First-principles data

Crystal; Space group; System; Functional; Density of states within about 0.2 eV of the Fermi energy [states/eV per atom]
Hf2Si; No. 140; under uniaxial strain of -3% in the [100] direction; SCAN; 0.395